DFT results

Calculations on the recoil ejection of Zr from the surface of monoclinic ZrO2(001) after fluorination, with 7.5 bridging F per nm² (kick along the outward normal to Zr, 4 Zr-O and 2 Zr-F bonds to the surface, 1.14 Å below the highest atom, 1.07 nm² cell at 0 K) with RPBE on r2SCAN geometries (remark: not checked against measurements; the free atom's calculated spin isn't the real one's) yield a frozen-atom removal energy (to take neutral Zr far away with every atom frozen) of 22.45 eV.

Calculations on the recoil ejection of TiF2 from the surface of initially bare TiN(100), then modified (N replaced by 3 F: 1.4 per nm²) (kick along the outward normal to the group TiF2 as a whole with ligands that it shared with its neighbours, which has 4 Ti-N and 4 F-Ti bonds to the surface and whose Ti lies 1.79 Å below the highest atom, 0.71 nm² cell at 0 K) with r2SCAN+rVV10 on r2SCAN geometries (remark: not checked against measurements) yield a frozen-atom removal energy (to take neutral TiF2 far away with every atom frozen) of 9.56 eV.

Calculations on the recoil ejection of MoH from the surface of initially bare Mo(110), then modified (added H: 7.2 per nm²) (kick along the outward normal to the group MoH as a whole with ligands that it shared with its neighbours, which has 10 Mo-Mo, 1 Mo-H and 2 H-Mo bonds to the surface and whose Mo lies 1.11 Å below the highest atom, 0.84 nm² cell at 0 K) with PBEsol on r2SCAN geometries (remark: the same calculation in r2SCAN missed its lab check on differences between elements' cohesive energies) yield a frozen-atom removal energy (to take neutral MoH far away with every atom frozen) of 10.29 eV.

Calculations on the recoil ejection of SiBr from the surface of Si(111) with an on-top H monolayer (one per top Si) in which Br replaces H at an areal density of 0.9 nm⁻² (whole SiBr group kicked along the outward surface normal, 3 Si–Si bonds to the surface, group's Si atom 2.26 Å below the topmost atom, 1.15 nm² cell, 0 K) with RPBE on r2SCAN geometries (remark: the same calculation in r2SCAN missed its lab check on differences between elements' cohesive energies) yield a frozen-atom removal energy (to take neutral SiBr far away with every atom frozen) of 5.34 eV.